DFT results

r²SCAN gives NiZn [I4₁/amd, #141] a resistivity at 300 K of 6.1 μΩ cm.

r²SCAN predicts that KBF4 [I-42m] has a density of 2.27 g/cm³ and a cohesive energy of 4.99 eV/atom. When KBF4 (Pnma) is measured, the density is 2.56 g/cm³.